Within r2SCAN ΔSCF on HSE06 geometries, a Si atom (bonded to 4 Si at 2.32 to 2.34 Å; 2.8 Å from the defect's centre; 7.7 Å into the Si from the interface) at interstitial H (charge +1; 8.1 Å into the Si from the interface) in a stack of 1.5% biaxially compressed SiO2/Si(001) (remark: atoms' shifts narrowly missed their lab check; one small model of the interface; the frozen core made Si's shifts 12% too large in test molecules) is found to have a Si 2p binding energy minus its mean over interior atoms of the silicon without the defect of 0.34 eV.
A Si atom (bonded to 3 O at 1.63 to 1.64 Å and 1 Si at 2.30 Å; 1.4 Å from the defect's centre; 3.8 Å into the amorphous SiO2 from the interface) at an O vacancy (charge 0; 3.5 Å into the amorphous SiO2 from the interface) in a stack of m-HfO2(001) on a-SiO2 was studied in HSE06 ΔSCF (remark: atoms' shifts narrowly missed their lab check; one small model of the interface; the frozen core made Si's shifts 12% too large in test molecules), where its Si 2p core-level shift relative to the same atom in the defect-free structure equals -0.64 eV.
Within HSE06 ΔSCF on r2SCAN geometries, a C substitutional (CSi) in Si (silicon) (charge 0, atom: Si with 1 C at 2.02 Å and 3 Si at 2.40 Å, 2.0 Å from the defect) (remark: such values missed their lab check; one k-point can split like atoms by about 0.3 eV; the frozen core may make Si's shifts 10 to 20% too large; r2SCAN's shift here is over 100% off that measured for like bonds) is found to have a ΔE_B(Si 2p) relative to the perfect crystal of 0.66 eV.
A Si atom (bonded to 4 O at 1.57 to 1.69 Å; 1.2 Å into the amorphous SiO2 from the SiO2/HfO2 interface nearest the channel's lower face) in a stack of Al-doped HfO2/SiO2/Si(001) was studied in PBEsol ΔSCF on HSE06 geometries (remark: atoms' shifts narrowly missed their lab check; one small model of the interface; the frozen core made Si's shifts 12% too large in test molecules; includes this model's interface dipole), where its silicon 2p binding energy minus its average over the interior of the Si layer equals 3.59 eV, its initial-state Si 2p CLS (vs. Si interior average) equals 1.57 eV and its final-state (relaxation) component of the Si 2p chemical shift referenced to the mean peak position inside the silicon equals 2.02 eV.